Calculated properties

r²SCAN+rVV10 predicts that wz-Al₀.₆₇Sc₀.₃₃N with a cation-site Gd concentration of 16.7% (stress-free, one quasi-random Al24Sc16Gd8N48 cell) has a static dielectric constant perpendicular to c at fixed strain of 10.88 and a static dielectric constant parallel to c at constant strain, ε_∥^S of 15.40.